At the SCAN level, MgSnAs2 in R3m (+3% uniaxial strain along [0001], other dimensions held) shows a calculated band-gap energy of 0.00 eV.